First-principles data

[DFT-PBE] hexagonal Mg₂PtSi(10-10) surface (#194), 3.7-Å-thick slab: work function = 3.0 eV
[PBE+D3(BJ)] orthorhombic ordered W₀.₅Mo₀.₅Se₂ (#59): lattice constant a = 3.279 Å, lattice constant b = 12.76 Å, lattice constant c = 5.680 Å, density = 8.326 g/cm³, mean distance to the nearest neighbour = 2.529 Å, mean spacing of the layers = 6.379 Å
[HSE06@PBE] MgZnO2 (Cm), (010) surface, 6.5 Å film: calculated band gap = 3.9 eV; vs observed: Mg0.5Zn0.5O (alloy): band gap 4.5 eV (film, metastable solid solution)
[DFT-PBE] monoclinic MgO₃Zn₂ (#4), La_Mg, on 1 of 4 sublattice sites: substitution energy = 0.1 eV
[DFT-PBE] trigonal CdHgS₃Zn (#156): bulk modulus = 56 GPa
[DFT-r2SCAN] tetragonal LaRuSi (#129): density of states within about 0.4 eV of the Fermi level = 0.653 states/eV per atom
[DFT (LDA)] orthorhombic Mo₂W(0 1 0) surface (#69), 6.7-Å-thick slab: density of states within about 0.2 eV of the Fermi level = 0.903 states/eV per atom
[DFT-r2SCAN] monoclinic CoHfNiSi₂ (#12): lattice constant a = 10.32 Å, lattice constant b = 3.700 Å, lattice constant c = 7.399 Å
[DFT-PBE] rhombohedral C₄Ti₃W(11-20) surface (#166), 7.7-Å-thick slab: work function = 4.0 eV
[DFT-PBE] orthorhombic Cd₄MgPdPtZn (#42): volume = 18 Å³/atom
[DFT-PBEsol] Au₃Pd₂, (100) surface slab, parent-cubic {211} orientation, thickness of about 8 Å, with replacement of the outermost palladium by silver: mean distance to the nearest neighbour = 2.791 Å, height between the outermost atoms = 7.216 Å, distance from a replaced site to the nearest atom of the rest of the film = 2.792 Å
[DFT-PBE] tetrataenite (FeNi), (1 1 0) surface plane, 7.1-Å-thick slab: density of states within about 0.2 eV of the Fermi level = 1.096 states/eV per atom, spin polarisation near the Fermi level = -71.09 %, largest spin moment on one atom = 2.956 μB
[DFT-PBEsol] trigonal Al₂Ge₂Y (#164), V_Al×, supercell size: 30 atoms: mean outward shift of the defect site's first shell of neighbours = -0.008 Å, largest shift of a host atom = 0.161 Å
[DFT-PBE] hexagonal molybdenum monoarsenide (#194): density of states within about 0.4 eV of the Fermi level = 0.482 states/eV per atom
[DFT-HSE06] rhombohedral CdHgSTe(11-20) surface (#160), 6.5-Å-thick slab: calculated band gap = 1.8 eV
[DFT-PBE] orthorhombic Li₃PS₂Se₂ (#42) (remark: doubtful): mean electron mass = 1.11 m_e